## bare Cu(111), full inhibitor layer of 1-octanethiol (bound by OctSH → C8H17S* + ½ H2), 1.48 nm² cell, 6.1 molecules per nm²
r²SCAN+rVV10 results
diameter of the widest opening once the most weakly held molecule is removed: 2.4 Å
fraction of the surface covered by the molecules' van der Waals spheres: 0.98
diameter of the widest opening: 0.4 Å
mean height of the molecules' top atoms above the surface: 13.0 Å

## amorphous In-Zn oxide (In:Zn = 1:2), In atom (bonded to 6 O at 2.11 to 2.25 Å), defect-free, quenched sample 1
HSE06 on r²SCAN geometries results
remark: such values missed their lab check, which had only other elements; a learned potential made the glass
quadrupole coupling C_Q of ¹¹⁵In: -181 MHz

## gaseous SiF2(OSiH3), name: difluoro(siloxo)silicon
r²SCAN-D4//ωB97X-D3(BJ) results
remark: not checked against measurements
vertical ionization energy: 9.59 eV
adiabatic ionization energy: 8.03 eV
vertical electron affinity: 1.18 eV
adiabatic electron affinity: 2.04 eV
anion vertical detachment energy: 3.01 eV

## TiBr4 adsorbed on Cl-terminated Si(100)-(2×1) with one Cl per dimer atom, coverage 0.85 per nm², intact
HSE06-D3//r²SCAN+rVV10 results
remark: not checked against measurements
adsorption energy (negative if bound): -0.50 eV